Computed values

formula & space group & method & result \\
\hline
orthorhombic Zr2NiAu & Amm2, No. 38 & r2SCAN & elastic constant C44 4.9 GPa; elastic constant C55 76.0 GPa; elastic constant C66 66.4 GPa \\
orthorhombic ZrCo5Zn7 & Imm2, No. 44 & r2SCAN & enthalpy of formation -0.13 eV per atom \\
Tl3DyTm2Se6 & C2/m & r2SCAN+rVV10 & me* (⊥ ab) 0.73 mₑ; electron effective mass along b 0.90 mₑ; electron effective mass along [100] 0.91 mₑ \\
ThSiSe & I4/mmm & HSE06 & computed band gap including spin-orbit coupling 0.00 eV \\